Computed values

When the (11-20) surface of KIrS2 (P-3m1) (11.0 Å film) is calculated with DFT (PBEsol), the ionization potential (IP) is 3.4 eV.
When the (100) surface of Ga4Al2AsSb5 (C2) (12.8 Å film) is calculated with hybrid DFT (HSE06), the ionization potential (IP) is 5.1 eV.
When the Cd₃Hg₂Se₅(112̄0) surface (R3m) (8.6 Å film) is calculated with AM05, the ionization potential (IP) is 5.4 eV.
We ran hybrid DFT (HSE06) on the (100) surface of YNbN2 (Pnma) (8.4 Å film) (remark: doubtful: this k-mesh is coarse for a metal) and found that its ionization potential (IP) is 4.0 eV.
When the (11-20) surface of GaAlBi2 (R3m) (4.5 Å film) is calculated with DFT (r2SCAN), the ionization potential (IP) is 4.7 eV.
We ran hybrid DFT (HSE06) on the Sc₂In₃N₅(112̄0) surface (R3m) (7.0 Å film) and found that its ionization potential (IP) is 5.0 eV.
We ran DFT (PBEsol) on a (100)-oriented film of BaZrN₂ (about 10 Å thick, with Ca for the outermost Ba) and found that its ionization potential (IP) is 3.1 eV.
We ran DFT (PBEsol) on the (010) surface of Cs2OsO2F4 (C2/m) (6.3 Å film) and found that its ionization potential (IP) is 4.6 eV.
We ran DFT (PBEsol) on a (010) film of LaPTe (about 8 Å thick (on the ordered crystal's own axes)) and found that its ionization potential (IP) is 4.3 eV.
When the Zr₃Al₂O(001) surface (P4₁32) (5.5 Å film) is calculated with optPBE-vdW, the ionization potential (IP) is 3.6 eV.
When the Sr₂SiO₄(010) surface (Fddd) (7.6 Å film) is calculated with vdW-DF-cx, the ionization potential (IP) is 4.6 eV.
When a two-dimensional structure of Hf₂VS₄Se₂ (C2/m) (1 layer) is calculated with HSE06+D3(BJ), the ionization potential (IP) is 6.2 eV.
Experimentally, CdSe (P63mc) has an ionisation energy of 6.65 eV. We ran DFT (PBEsol) on the (100) surface of CdSe (Pmmn) (8.6 Å film) and found that its ionization potential (IP) is 5.8 eV.
We ran r²SCAN+D3(BJ)-ATM+SOC on the (100) surface of SrB2C2 (P4/mbm) (5.4 Å film) and found that its ionization potential (IP) is 4.3 eV.
When the (110) surface of Ag2CdSiSe2Te2 (Fmm2) (15.1 Å film) is calculated with DFT (PBEsol), the ionization potential (IP) is 5.3 eV.
We ran DFT (PBEsol) on the Hg₃ZrSe₂Br₆(001) surface (P2₁/c) (6.8 Å film) and found that its ionization potential (IP) is 5.4 eV.
We ran r²SCAN+D3(BJ) on a two-dimensional structure of Sb₂SeTe₂ (P2₁/m) (2 layers) and found that its ionization potential (IP) is 5.0 eV.
When the Cd₅S₂Se₃(112̄0) surface (R3m) (6.3 Å film) is calculated with hybrid DFT (HSE06), the ionization potential (IP) is 6.3 eV.
When the LiInS₂(100) surface (Pna2₁) (3.4 Å film) is calculated with r²SCAN+D3(BJ)-ATM, the ionization potential (IP) is 6.4 eV.
When the CaLa₂HfO₆(010) surface (P2₁/c) (6.0 Å film) is calculated with hybrid DFT (HSE06), the ionization potential (IP) is 5.9 eV.
When the Cd₂SnGeAs₄(100) surface (I4̄2m) (8.8 Å film) is calculated with DFT (PBEsol), the ionization potential (IP) is 4.8 eV.
When the Ba₂MgF₆(100) surface (I4/mmm) (8.0 Å film) is calculated with DFT (r2SCAN), the ionization potential (IP) is 7.6 eV.
When the SrAl₂Te₄(100) surface (I422) (12.3 Å film) is calculated with DFT (r2SCAN), the ionization potential (IP) is 5.8 eV.
We ran DFT (r2SCAN) on the (11-20) surface of SnGeSeTe (R3m) (8.4 Å film) and found that its ionization potential (IP) is 4.9 eV.